Computed values

We ran DFT (r2SCAN) on monoclinic MgZn₃Se₄ [No. 9] and found that its CBM effective mass is 0.15 m_0. When Ga5Al3As8 [R3m] (-1% uniaxial strain along [11-20]) is calculated with DFT (PBEsol), the CBM effective mass is 0.05 m_0. When rhombohedral ZnIn₂SnO₆ [No. 146] is calculated with mBJ, the CBM effective mass is 0.29 m_0. When orthorhombic Sr₂ZrPbO₆ [No. 53] is calculated with TPSS, the CBM effective mass is 0.40 m_0. We ran hybrid DFT (HSE06) on orthorhombic Cs₃NbO₄ [No. 44] (ε_biax = +1.5% in the (001) plane) and found that its CBM effective mass is 0.54 m_0. When hexagonal LiTaO₂ [No. 194] is calculated with rMGGAC, the CBM effective mass is 1.81 m_0. We ran DFT (LDA) on rhombohedral Pb₂Zn₃S₅ [No. 160] (under 3 GPa pressure) and found that its CBM effective mass is 0.80 m_0. When gamma-magnesium orthogermanate (under 2.5 GPa pressure) is calculated with r2SCAN+D3(BJ), the CBM effective mass is 0.36 m_0. When rhombohedral CO₁₄ [No. 166] is calculated with r2SCAN+rVV10+SOC, the CBM effective mass is 1.66 m_0. We ran DFT (r2SCAN) on orthorhombic RaAg₂SiS₄ [No. 23] (+2.4% shear deformation between [010] and [001]) and found that its CBM effective mass is 0.28 m_0. When tetragonal AlHfTaO₆ [No. 102] is calculated with TM, the CBM effective mass is 1.01 m_0. We ran WC on CaIrO3-type magnesium metasilicate and found that its CBM effective mass is 0.38 m_0. We ran rVV10 on rhombohedral CS₁₄ [No. 166] (ε_biax = +1.5% in the (0001) plane) and found that its CBM effective mass is 0.49 m_0. We ran TASK on Cs2AuH5 [I4mm] and found that its CBM effective mass is 0.96 m_0. We ran mBJ on MnGeO2 [Cmc21] (remark: doubtful) and found that its CBM effective mass is 1.39 m_0. When tetragonal C₅H₁₂O₄ [No. 82] (under 4 GPa pressure) is calculated with r2SCAN+D3(BJ), the CBM effective mass is 0.80 m_0. We ran rev-vdW-DF2 on triclinic C₆H₈S₄ [No. 1] (under 4 GPa pressure) and found that its CBM effective mass is 2.63 m_0. When SrGeF [R-3m] is calculated with PBEsol+D3, the CBM effective mass is 0.08 m_0. We ran TASK on rhombohedral Cd₂InSbO₆ [No. 146] and found that its CBM effective mass is 0.23 m_0. We ran PBEsol+D3 on triclinic C₁₈H₁₂N₄ [No. 2] (under 2 GPa pressure) and found that its CBM effective mass is 0.76 m_0. When Li3VSSe3 [R3m] is calculated with MS-B86bl, the CBM effective mass is 2.52 m_0. We ran DFT (LDA) on triclinic C₂₇H₂₀OS₂ [No. 2] and found that its CBM effective mass is 5.11 m_0. When cubic SiC₂N₄ [No. 224] is calculated with DFT (PBEsol), the CBM effective mass is 1.22 m_0. We ran MS1 on rhombohedral Sc₆MoO₁₂ [No. 148] (remark: doubtful) and found that its CBM effective mass is 4.60 m_0. When orthorhombic NaGaSe₂ [No. 72] (in the AgGaSe₂ lattice) is calculated with mTASK, the CBM effective mass is 0.38 m_0. We ran r2SCAN+D3(BJ) on trigonal AlAsSiS [No. 156] (ε_biax = -1% in the (0001) plane) and found that its CBM effective mass is 0.52 m_0. When tetragonal SrZrN₂ [No. 122] (under 3 GPa pressure) is calculated with DFT (PBEsol), the CBM effective mass is 0.62 m_0. When monoclinic TlInCl₆ [No. 5] (-3.6% biaxial (001) strain at constant perpendicular cell length) is calculated with rev-vdW-DF2, the CBM effective mass is 0.61 m_0. When triclinic C₁₂H₁₀P₂Te₂ [No. 1] is calculated with rVV10 (remark: doubtful: it relaxed to a cell whose proportions differ from the given one's by over 8%), the CBM effective mass is 2.36 m_0. When monoclinic PbTiGe₂O₇ [No. 5] is calculated with BEEF-vdW (remark: doubtful), the CBM effective mass is 3.47 m_0. When Cu2ZnSiS4 [Pc] is calculated with DFT (r2SCAN), the CBM effective mass is 0.24 m_0. We ran DFT (r2SCAN) on rhombohedral Cd₄Pb₃S₆Se [No. 160] and found that its CBM effective mass is 0.74 m_0.